Within GGA-PBEsol, Lu3S4 in No. 12 is found to have a K_0 of 65 GPa. Within rVV10, SnGeSSe in Pmn21 is found to have a K_0 of 29 GPa. Within optPBE-vdW, La3GaC in No. 221 is found to have a K_0 of 56 GPa. HfZrO4 in P2/c was studied in PET-OMAD-S (machine-learned potential), where its K_0 equals 178 GPa. Within r²SCAN, MgIn2GeN4 in No. 121 is found to have a K_0 of 149 GPa. TiSiO4 in Cmmm was studied in rigid-ion Morse (force field), where its K_0 equals 268 GPa. Within SevenNet-l3i5 (machine-learned potential), LaPbO2Cl in No. 107 is found to have a K_0 of 26 GPa. Within MACE-MPA-0 (machine-learned potential), Ba2Zn3 in No. 166 is found to have a K_0 of 18 GPa. Y2PdAg in Fm-3m was studied in r²SCAN, where its K_0 equals 84 GPa. Within PET-OMat-S (machine-learned potential), CuBiTiS4 in No. 74 is found to have a K_0 of 66 GPa. Within PET-OMat-S (machine-learned potential), RuCuAl2 in No. 67 is found to have a K_0 of 159 GPa. Within HSE, Sc4Bi2AsTe in No. 65 is found to have a K_0 of 72 GPa. Within PET-OMAD-S (machine-learned potential), KNa2Au3Sb2 in No. 166 is found to have a K_0 of 30 GPa. Ni2Sn in No. 227 was studied in HSE, where its K_0 equals 149 GPa. ZnCd4S2Se3 in R3m was studied in PET-MAD-S 1.6 (machine-learned potential), where its K_0 equals 54 GPa. Within GGA-PBEsol, MgZn2Se3 in No. 156 is found to have a K_0 of 58 GPa. Within GGA-PBEsol, Sn2GeSi7 in Imm2 is found to have a K_0 of 77 GPa. Ag2AlBS4 in No. 82 was studied in GGA-PBEsol, where its K_0 equals 88 GPa. Within SevenNet-0 (machine-learned potential), Lu2Mn3NiGe4 in No. 21 is found to have a K_0 of 111 GPa. In4SnO8 in No. 12 was studied in GGA-PBEsol, where its K_0 equals 61 GPa. Within PET-OMAD-S (machine-learned potential), MgAuIn in No. 216 is found to have a K_0 of 66 GPa. LuScAu2O6 in No. 10 was studied in GGA-PBEsol, where its K_0 equals 149 GPa. Within PET-OMat-S (machine-learned potential), WTi3N4 in No. 156 is found to have a K_0 of 215 GPa. Ti3Mn in Immm was studied in PET-OMat-S (machine-learned potential), where its K_0 equals 128 GPa.